DFT results

According to MACE-MPA-0+D3(BJ) (machine-learned potential), ordered NaTa0.5Nb0.5O3 (R-3) has a single-crystal elastic constant C11 of 264.4 GPa, a single-crystal elastic constant C12 of 84.65 GPa, a single-crystal elastic constant C13 of 87.17 GPa, a single-crystal elastic constant C33 of 235.2 GPa and a single-crystal elastic constant C44 of -0.15 GPa.
According to PW91, AlNi2Si (P4/mmm) (remark: doubtful: it includes the strain energy of another functional's geometry) has a formation energy of -0.5 eV atom⁻¹.